Relaxed structures from a DFT study of interstitial Hf at the 90° Shockley partial in Si (Fd-3m)

They can include metastable forms and reference structures, such as a clean host or a free molecule. Learned potentials proposed many of the starting structures, and made any amorphous part.

The defect in the dipole's cell (HfSi576, charge +1, net moment 3 μB), relaxed in r2SCAN:
577
Lattice="18.8433 -18.9121 -0.0004 21.0148 18.9121 -0.0003 0 0 15.3992" pbc="T T T"
Si 23.086 -12.991 0.045
Si 18.68 -12.2 0.042
Si 25.258 -12.158 0.035
Si 11.947 -9.83 0.039
Si 14.184 -9.035 0.001
Si 32.994 6.688 0.05
Si 26.247 9.063 0.004
Si 21.783 9.853 -0.002
Si 15.168 12.168 0.036
Si 21.752 12.213 0.042
Si 17.342 13 0.045
Si 21.012 -16.151 0.106
Si 16.575 -15.345 0.099
Si 16.467 -12.986 0.052
Si 7.473 -6.64 0.057
Si 9.707 -5.781 0.05
Si 9.695 -3.366 0.069
Si 31.773 -2.889 0.132
Si 5.066 -2.746 0.112
Si 35.385 2.756 0.116
Si 8.647 2.897 0.128
Si 4.343 3.569 0.103
Si 30.783 5.838 0.09
Si 28.481 9.873 0.056
Si 23.967 13 0.051
Si 17.245 15.351 0.103
Si 23.87 15.36 0.097
Si 19.42 16.161 0.106
Si 37.951 -0.394 0.198
Si 2.482 0.404 0.199
Si 30.81 3.336 0.18
Si 4.739 -0.39 0.264
Si 35.694 0.399 0.265
Si 31.313 -0.612 0.538
Si 9.09 0.62 0.534
Si 29.046 -0.621 1.428
Si 11.359 0.629 1.422
Si 15.74 -0.395 1.687
Si 18.001 0.395 1.75
Si 24.663 0.397 1.693
Si 26.369 -5.928 1.841
Si 26.428 -3.591 1.802
Si 13.147 -3.47 1.823
Si 19.896 -3.542 1.824
Si 28.644 -2.906 1.786
Si 15.448 -2.74 1.816
Si 22.131 -2.739 1.813
Si 22.404 -0.39 1.752
Si 18.277 2.744 1.812
Si 24.951 2.743 1.831
Si 11.775 2.91 1.782
Si 13.988 3.596 1.798
Si 20.51 3.552 1.828
Si 14.052 5.934 1.839
Si 15.302 -9.833 1.932
Si 21.949 -9.844 1.917
Si 28.521 -9.799 1.862
Si 17.532 -9.051 1.918
Si 24.145 -9.039 1.905
Si 30.738 -6.79 1.858
Si 17.561 -6.689 1.874
Si 24.163 -6.696 1.863
Si 13.087 -5.85 1.879
Si 19.793 -5.9 1.864
Si 27.243 3.484 1.852
Si 20.625 5.91 1.865
Si 27.337 5.861 1.883
Si 16.257 6.704 1.862
Si 22.857 6.704 1.877
Si 9.687 6.798 1.857
Si 16.28 9.048 1.905
Si 22.894 9.067 1.919
Si 11.904 9.807 1.862
Si 18.475 9.854 1.917
Si 25.124 9.852 1.935
Si 17.706 -16.142 2.032
Si 19.901 -15.347 2.024
Si 13.108 -13.006 1.99
Si 19.792 -12.992 1.973
Si 15.334 -12.203 1.972
Si 21.989 -12.198 1.964
Si 10.819 -9.019 1.962
Si 10.829 -6.614 1.962
Si 32.916 -5.984 1.967
Si 6.314 -5.879 1.988
Si 32.858 -3.652 2.042
Si 6.244 -3.508 2.024
Si 34.99 -2.767 2.039
Si 8.465 -2.646 2.031
Si 5.441 2.769 2.038
Si 34.217 3.536 2.026
Si 7.569 3.661 2.04
Si 7.509 5.992 1.966
Si 29.59 6.637 1.967
Si 29.613 9.042 1.966
Si 18.44 12.208 1.964
Si 25.104 12.223 1.971
Si 20.637 13.004 1.973
Si 20.534 15.359 2.023
Si 22.731 16.152 2.03
Si 1.413 -0.4 2.117
Si 39.019 0.41 2.117
Si 32.016 2.631 2.109
Si 34.63 -0.421 2.212
Si 5.806 0.423 2.213
Si 8.085 -0.309 2.393
Si 32.344 0.285 2.402
Si 12.372 -0.303 3.417
Si 28.034 0.31 3.42
Si 25.743 -0.401 3.592
Si 14.665 0.406 3.587
Si 29.648 -3.753 3.735
Si 16.549 -3.538 3.747
Si 23.199 -3.532 3.741
Si 18.81 -2.751 3.744
Si 25.42 -2.744 3.717
Si 12.024 -2.644 3.74
Si 19.076 -0.4 3.681
Si 21.33 0.407 3.682
Si 14.992 2.75 3.716
Si 21.595 2.758 3.748
Si 17.213 3.54 3.74
Si 10.773 3.758 3.732
Si 18.643 -9.84 3.848
Si 25.227 -9.826 3.835
Si 27.423 -9.052 3.789
Si 20.857 -9.048 3.836
Si 14.199 -6.664 3.808
Si 20.885 -6.69 3.794
Si 27.425 -6.733 3.77
Si 29.644 -6.057 3.772
Si 16.453 -5.9 3.794
Si 23.099 -5.888 3.783
Si 28.387 2.649 3.751
Si 23.853 3.549 3.755
Si 17.32 5.897 3.782
Si 23.967 5.911 3.794
Si 10.78 6.062 3.77
Si 12.998 6.739 3.769
Si 19.534 6.701 3.794
Si 26.222 6.678 3.81
Si 13.001 9.059 3.789
Si 19.568 9.059 3.836
Si 15.198 9.834 3.835
Si 21.782 9.853 3.848
Si 16.569 -15.345 3.948
Si 16.466 -12.986 3.903
Si 23.087 -12.992 3.894
Si 18.68 -12.199 3.892
Si 25.258 -12.159 3.885
Si 11.934 -9.843 3.885
Si 14.173 -9.044 3.851
Si 7.474 -6.648 3.904
Si 9.705 -5.783 3.899
Si 9.695 -3.367 3.919
Si 30.713 3.389 3.932
Si 30.723 5.804 3.898
Si 32.954 6.671 3.903
Si 26.253 9.06 3.851
Si 28.491 9.865 3.886
Si 15.169 12.167 3.886
Si 21.752 12.213 3.892
Si 17.341 13 3.896
Si 23.966 13.001 3.902
Si 23.87 15.36 3.947
Si 21.014 -16.151 3.956
Si 31.775 -2.895 3.981
Si 5.065 -2.744 3.962
Si 37.949 -0.394 4.048
Si 2.483 0.404 4.048
Si 35.375 2.757 3.969
Si 8.648 2.898 3.977
Si 4.345 3.569 3.953
Si 17.244 15.352 3.956
Si 19.419 16.161 3.956
Si 4.739 -0.39 4.114
Si 35.691 0.4 4.115
Si 31.327 -0.619 4.393
Si 9.089 0.62 4.383
Si 29.055 -0.623 5.273
Si 11.358 0.629 5.272
Si 15.74 -0.395 5.536
Si 24.668 0.404 5.539
Si 26.429 -3.59 5.65
Si 28.643 -2.905 5.633
Si 22.408 -0.388 5.599
Si 18.001 0.395 5.598
Si 11.774 2.91 5.632
Si 13.987 3.597 5.649
Si 28.521 -9.799 5.712
Si 30.738 -6.791 5.708
Si 17.56 -6.69 5.723
Si 24.164 -6.695 5.712
Si 13.085 -5.851 5.728
Si 19.793 -5.9 5.714
Si 26.37 -5.927 5.69
Si 13.147 -3.471 5.672
Si 19.898 -3.541 5.673
Si 15.447 -2.74 5.665
Si 22.133 -2.737 5.662
Si 18.276 2.744 5.661
Si 24.963 2.749 5.668
Si 27.264 3.484 5.679
Si 20.509 3.552 5.673
Si 14.051 5.935 5.689
Si 20.626 5.91 5.713
Si 27.337 5.864 5.729
Si 16.256 6.704 5.712
Si 22.859 6.703 5.722
Si 9.687 6.797 5.707
Si 11.904 9.806 5.712
Si 13.098 -13.012 5.832
Si 19.794 -12.992 5.822
Si 15.325 -12.205 5.819
Si 21.99 -12.197 5.813
Si 15.299 -9.835 5.779
Si 21.95 -9.844 5.766
Si 17.53 -9.052 5.767
Si 10.815 -9.019 5.809
Si 24.145 -9.038 5.755
Si 10.828 -6.615 5.81
Si 32.917 -5.986 5.817
Si 6.315 -5.879 5.832
Si 7.51 5.992 5.816
Si 29.592 6.638 5.806
Si 16.279 9.048 5.755
Si 29.61 9.042 5.808
Si 22.895 9.066 5.767
Si 18.475 9.854 5.766
Si 25.126 9.85 5.78
Si 18.441 12.207 5.814
Si 25.105 12.221 5.819
Si 20.638 13.004 5.823
Si 17.707 -16.142 5.878
Si 19.902 -15.347 5.872
Si 32.859 -3.655 5.891
Si 6.243 -3.508 5.872
Si 34.986 -2.761 5.889
Si 8.464 -2.646 5.88
Si 31.964 2.657 5.878
Si 5.442 2.769 5.888
Si 34.185 3.528 5.873
Si 7.569 3.661 5.89
Si 20.534 15.359 5.873
Si 22.731 16.152 5.88
Si 1.413 -0.4 5.967
Si 39.02 0.41 5.966
Si 34.621 -0.413 6.063
Si 5.806 0.423 6.063
Si 8.085 -0.309 6.243
Si 32.339 0.318 6.245
Si 12.371 -0.303 7.266
Si 28.041 0.309 7.268
Si 25.747 -0.4 7.437
Si 14.664 0.406 7.436
Si 19.076 -0.4 7.529
Si 21.331 0.408 7.529
Si 27.423 -9.052 7.639
Si 20.885 -6.69 7.643
Si 27.425 -6.732 7.619
Si 29.644 -6.057 7.621
Si 16.454 -5.9 7.643
Si 23.099 -5.888 7.632
Si 29.648 -3.752 7.583
Si 16.55 -3.537 7.596
Si 23.199 -3.532 7.589
Si 18.81 -2.751 7.593
Si 25.421 -2.743 7.566
Si 12.023 -2.644 7.589
Si 14.992 2.75 7.565
Si 28.387 2.651 7.593
Si 21.596 2.759 7.591
Si 17.212 3.541 7.589
Si 23.855 3.55 7.591
Si 10.773 3.758 7.583
Si 17.32 5.897 7.631
Si 23.965 5.912 7.641
Si 10.78 6.062 7.621
Si 12.998 6.739 7.619
Si 19.534 6.701 7.642
Si 13.002 9.059 7.64
Si 16.466 -12.986 7.746
Si 23.087 -12.992 7.744
Si 18.68 -12.199 7.739
Si 25.259 -12.159 7.735
Si 11.934 -9.842 7.731
Si 18.643 -9.84 7.696
Si 25.227 -9.826 7.684
Si 14.174 -9.043 7.699
Si 20.857 -9.048 7.685
Si 14.199 -6.663 7.657
Si 7.473 -6.645 7.749
Si 9.705 -5.782 7.746
Si 30.714 3.394 7.747
Si 30.722 5.809 7.738
Si 26.219 6.681 7.653
Si 32.954 6.672 7.749
Si 19.568 9.059 7.686
Si 26.253 9.062 7.699
Si 15.198 9.834 7.685
Si 21.782 9.853 7.696
Si 28.488 9.872 7.725
Si 15.169 12.168 7.737
Si 21.752 12.213 7.741
Si 17.342 13 7.745
Si 21.014 -16.151 7.804
Si 16.571 -15.345 7.792
Si 9.695 -3.367 7.768
Si 31.775 -2.894 7.827
Si 5.065 -2.745 7.81
Si 35.377 2.758 7.802
Si 8.648 2.897 7.828
Si 4.345 3.569 7.803
Si 23.967 12.999 7.75
Si 17.244 15.352 7.803
Si 23.87 15.359 7.797
Si 19.42 16.161 7.806
Si 37.95 -0.394 7.897
Si 2.482 0.404 7.898
Si 4.739 -0.39 7.964
Si 35.693 0.401 7.961
Si 31.33 -0.617 8.233
Si 9.089 0.62 8.233
Si 29.057 -0.627 9.12
Si 11.359 0.629 9.122
Si 15.739 -0.395 9.385
Si 22.407 -0.389 9.446
Si 18 0.395 9.446
Si 24.669 0.4 9.385
Si 26.37 -5.929 9.539
Si 26.428 -3.591 9.498
Si 13.147 -3.469 9.521
Si 19.897 -3.541 9.521
Si 28.643 -2.908 9.483
Si 15.448 -2.739 9.514
Si 22.133 -2.738 9.51
Si 18.275 2.744 9.509
Si 24.955 2.746 9.505
Si 11.774 2.91 9.482
Si 27.248 3.491 9.514
Si 13.988 3.596 9.499
Si 20.509 3.551 9.517
Si 14.052 5.934 9.539
Si 15.302 -9.833 9.627
Si 21.949 -9.844 9.615
Si 28.521 -9.799 9.562
Si 17.533 -9.051 9.615
Si 24.145 -9.039 9.604
Si 30.738 -6.788 9.558
Si 17.561 -6.689 9.572
Si 24.164 -6.696 9.561
Si 19.793 -5.9 9.563
Si 13.087 -5.849 9.577
Si 32.025 2.619 9.635
Si 20.623 5.91 9.562
Si 27.336 5.867 9.569
Si 16.257 6.704 9.562
Si 22.855 6.703 9.568
Si 29.585 6.655 9.636
Si 9.687 6.798 9.557
Si 16.28 9.048 9.605
Si 22.893 9.066 9.616
Si 29.61 9.054 9.645
Si 11.904 9.807 9.562
Si 25.125 9.849 9.628
Si 18.475 9.854 9.616
Si 17.706 -16.142 9.725
Si 19.901 -15.347 9.72
Si 13.108 -13.006 9.674
Si 19.792 -12.992 9.671
Si 15.334 -12.203 9.665
Si 21.989 -12.198 9.662
Si 10.819 -9.015 9.655
Si 10.829 -6.612 9.658
Si 32.916 -5.982 9.667
Si 6.314 -5.88 9.68
Si 32.857 -3.65 9.741
Si 6.243 -3.508 9.722
Si 34.99 -2.764 9.738
Si 8.465 -2.646 9.729
Si 5.441 2.769 9.739
Si 34.222 3.536 9.719
Si 7.569 3.661 9.74
Si 7.509 5.992 9.666
Si 18.44 12.208 9.664
Si 25.104 12.22 9.67
Si 20.638 13.004 9.673
Si 20.534 15.359 9.723
Si 22.731 16.152 9.729
Si 1.413 -0.4 9.816
Si 39.02 0.41 9.815
Si 34.634 -0.417 9.911
Si 5.806 0.422 9.913
Si 8.085 -0.309 10.093
Si 32.349 0.291 10.095
Si 12.372 -0.302 11.116
Si 28.034 0.283 11.119
Si 25.738 -0.413 11.282
Si 14.666 0.407 11.286
Si 29.649 -3.749 11.434
Si 16.55 -3.535 11.445
Si 23.194 -3.537 11.439
Si 18.811 -2.751 11.442
Si 25.415 -2.753 11.415
Si 12.025 -2.643 11.438
Si 19.075 -0.4 11.377
Si 21.329 0.405 11.376
Si 28.36 2.617 11.397
Si 14.994 2.75 11.415
Si 21.587 2.756 11.439
Si 17.215 3.54 11.439
Si 23.842 3.555 11.423
Si 10.773 3.758 11.433
Si 18.642 -9.84 11.546
Si 25.227 -9.825 11.534
Si 27.423 -9.051 11.488
Si 14.184 -9.034 11.548
Si 20.856 -9.049 11.535
Si 14.204 -6.656 11.506
Si 20.883 -6.692 11.492
Si 27.425 -6.731 11.469
Si 29.645 -6.054 11.471
Si 16.457 -5.896 11.492
Si 23.097 -5.892 11.482
Si 30.827 3.343 11.487
Si 17.321 5.896 11.482
Si 23.959 5.914 11.489
Si 30.769 5.868 11.533
Si 10.78 6.063 11.47
Si 12.998 6.74 11.469
Si 19.535 6.701 11.492
Si 26.216 6.672 11.489
Si 13.001 9.06 11.489
Si 19.569 9.059 11.536
Si 15.197 9.835 11.535
Si 21.783 9.853 11.546
Si 16.574 -15.345 11.642
Si 16.468 -12.986 11.597
Si 23.086 -12.991 11.594
Si 18.681 -12.199 11.589
Si 25.258 -12.158 11.585
Si 11.947 -9.826 11.577
Si 7.473 -6.641 11.6
Si 9.707 -5.782 11.595
Si 9.695 -3.366 11.618
Si 32.991 6.693 11.601
Si 26.248 9.056 11.551
Si 28.481 9.872 11.561
Si 15.168 12.169 11.587
Si 21.752 12.213 11.591
Si 17.341 13 11.595
Si 23.967 13 11.6
Si 23.87 15.36 11.646
Si 21.012 -16.151 11.654
Si 31.776 -2.887 11.679
Si 5.066 -2.746 11.661
Si 37.951 -0.393 11.748
Si 2.482 0.404 11.748
Si 35.383 2.757 11.661
Si 8.647 2.897 11.678
Si 4.344 3.569 11.652
Si 17.244 15.352 11.654
Si 19.42 16.161 11.656
Si 4.739 -0.391 11.814
Si 35.694 0.401 11.814
Si 31.332 -0.607 12.095
Si 9.089 0.62 12.083
Si 29.059 -0.624 12.977
Si 11.359 0.629 12.971
Si 15.741 -0.394 13.236
Si 24.654 0.366 13.234
Si 26.427 -3.591 13.349
Si 28.643 -2.906 13.334
Si 22.39 -0.399 13.297
Si 18.003 0.396 13.298
Si 11.775 2.91 13.331
Si 13.989 3.596 13.348
Si 28.521 -9.798 13.411
Si 30.738 -6.788 13.408
Si 17.56 -6.689 13.423
Si 24.163 -6.696 13.412
Si 19.792 -5.903 13.413
Si 26.369 -5.929 13.389
Si 13.092 -5.846 13.428
Si 13.149 -3.467 13.372
Si 19.892 -3.545 13.372
Si 15.45 -2.738 13.365
Si 22.126 -2.747 13.361
Si 18.279 2.745 13.361
Si 24.865 2.717 13.364
Si 27.132 3.414 13.375
Si 20.514 3.552 13.373
Si 14.052 5.934 13.389
Si 20.626 5.911 13.413
Si 27.293 5.879 13.43
Si 16.257 6.704 13.412
Si 22.859 6.704 13.423
Si 9.687 6.798 13.407
Si 11.904 9.808 13.412
Si 13.116 -13.005 13.531
Si 19.792 -12.992 13.522
Si 15.339 -12.201 13.517
Si 21.988 -12.198 13.512
Si 15.303 -9.831 13.479
Si 21.949 -9.844 13.465
Si 17.533 -9.051 13.466
Si 10.843 -9.007 13.509
Si 24.144 -9.039 13.454
Si 10.832 -6.603 13.51
Si 32.916 -5.981 13.517
Si 6.315 -5.882 13.534
Hf 29.594 4.181 13.497
Si 7.509 5.992 13.516
Si 29.615 6.753 13.496
Si 16.28 9.048 13.455
Si 22.893 9.066 13.467
Si 29.61 9.128 13.509
Si 25.125 9.849 13.48
Si 18.476 9.854 13.466
Si 18.441 12.207 13.513
Si 25.104 12.22 13.519
Si 20.638 13.003 13.523
Si 17.705 -16.142 13.578
Si 19.9 -15.347 13.572
Si 32.857 -3.649 13.593
Si 6.244 -3.509 13.573
Si 34.988 -2.761 13.589
Si 8.465 -2.646 13.58
Si 32.044 2.642 13.586
Si 5.44 2.769 13.588
Si 34.226 3.54 13.577
Si 7.568 3.661 13.59
Si 20.535 15.359 13.572
Si 22.731 16.153 13.579
Si 1.413 -0.399 13.667
Si 39.02 0.41 13.666
Si 34.628 -0.414 13.763
Si 5.805 0.423 13.762
Si 8.085 -0.309 13.943
Si 32.344 0.311 13.958
Si 12.373 -0.302 14.966
Si 28.006 0.266 14.959
Si 25.72 -0.424 15.143
Si 14.666 0.407 15.136
Si 19.076 -0.4 15.23
Si 21.33 0.406 15.232
Si 27.423 -9.051 15.339
Si 20.881 -6.694 15.343
Si 27.424 -6.731 15.319
Si 29.643 -6.055 15.321
Si 16.457 -5.896 15.343
Si 23.095 -5.895 15.332
Si 29.647 -3.751 15.285
Si 16.551 -3.535 15.297
Si 23.189 -3.542 15.29
Si 18.811 -2.75 15.294
Si 25.409 -2.761 15.267
Si 12.025 -2.643 15.289
Si 14.994 2.75 15.265
Si 21.59 2.758 15.297
Si 17.216 3.54 15.289
Si 23.847 3.556 15.32
Si 10.773 3.758 15.282
Si 17.322 5.896 15.331
Si 23.963 5.917 15.345
Si 10.78 6.063 15.32
Si 12.998 6.739 15.318
Si 19.536 6.701 15.343
Si 13.001 9.059 15.339
Si 18.642 -9.841 15.397
Si 25.226 -9.825 15.384
Si 20.855 -9.05 15.386
Si 14.204 -6.657 15.358
Si 28.325 2.572 15.358
Si 26.219 6.682 15.375
Si 19.569 9.059 15.386
Si 15.197 9.835 15.384
